{"compound": "a 4-atom Pd cluster on bare TiC(100)", "system": "unreacted with the surface", "method": "PBEsol", "remark": "the same calculation in r2SCAN+rVV10 missed its lab check", "heaped or upright form energy, taken relative to the flat-lying form [eV]": 1.13}
{"compound": "hydroxylated m-HfO2(-111) with 2.3 terminal and 2.3 bridging OH groups per nm²", "system": "band of the O-H stretch of OH bonded to two Hf (one mode per cell) at the reacting site after the step O-H* + RuCp2 → O-Ru(C5H5)* + CpH, 1.3 nm² supercell", "method": "PBEsol", "remark": "such values missed their lab check in r2SCAN+rVV10; the product may have lower forms", "harmonic frequency [1/cm]": 3640}